Simulation summary

r2SCAN gives Sr substituting for Ca in CaYCuSTe2 (Cmcm) (1 in 6) a lattice constant a of 4.158 Å, a lattice constant b of 14.06 Å, a lattice constant c of 10.46 Å, a mean distance from the doped site to its 2 nearest neighbours of 3.032 Å and a change in volume per atom of 0.918 %.
HSE06 predicts that VMnGa (I4mm, #107) has a density of states within about 0.4 eV of the Fermi level of 0.576 states/eV per atom.
r2SCAN predicts that TiAuGa2 (P4/mmm, #123) has a volume of 16 Å³ per atom.
vdW-DF2 predicts that the Mn(Cr) defect in Nb6MoCr (I4/mmm, #139) (1 in every 4 substituted) (remark: doubtful: it includes the strain energy of another functional's geometry) has a substitution energy of -0.4 eV.
mBEEF gives a Mg2C3(1 0 0) slab (C2/m, #12) (4.7 Å thick film) an ionization potential of 4.5 eV.
r2SCAN gives a TiPt2Al4(0001) slab (R-3m, #166) (13.8 Å thick film) a work function of 4.3 eV.
HSE06 predicts that a LaAuO(1 0 1) slab (P4/nmm, #129) (7.0 Å thick film) has a surface energy of 0.6 J/m².
PBEsol predicts that Ir8Al (I4/mmm, #139) has a volume of 14 Å³ per atom.
HSE06 predicts that Ga3As2Sb (Cmc2_1, #36) has a calculated band gap of 0.7 eV.
SOGGA gives the Vac(Y)⁰ defect (site 2 of 3) in Y4As3Te (Pmmm, #47) (32-atom simulation cell) a density of states within about 0.4 eV of the Fermi level of 0.199 states/eV per atom.
HSE12s predicts that BaRu2AsP (I4mm, #107) has a density of states within about 0.4 eV of the Fermi level of 0.253 states/eV per atom.
r2SCAN predicts that a L12 NbRh3(1 1 1) slab (11.1 Å thick film) has a mean distance to the nearest neighbour of 2.643 Å, a distance between the film's outermost nuclei of 8.834 Å and a shortest distance between two atoms of 2.615 Å.
PBEsol predicts that the (100) surface of GaSb (I-4m2) (10.9 Å film) has a surface energy of 0.4 J/m².
r2SCAN predicts that F substituting for O (5-fold site) in RbLiCrO4 (P63) (1 in 24) has a net spin moment of the cell of 1 μB and a largest spin moment on one atom of 0.829 μB.
r2SCAN gives the As(Se) defect in Cd2HgS2Se (Imm2, #44) (1 in every 5 substituted) a net spin moment of the cell of 1 μB and a largest spin moment on one atom of 0.252 μB.
r2SCAN predicts that Bi substituting for Te (4-fold site) in SnAsTe3 (P-1) (1 in 18) has a mean distance from the doped site to its 4 nearest neighbours of 3.100 Å.